GGA-PBEsol run on BeInAlTeSe3 (P1), at 1.5 GPa (remark: without LO-TO splitting) finished: ω_max(Γ) = 492 1/cm
GGA-PBEsol run on IrRhIn2 (Fm-3m) (remark: without LO-TO splitting) finished: ω_max(Γ) = 173 1/cm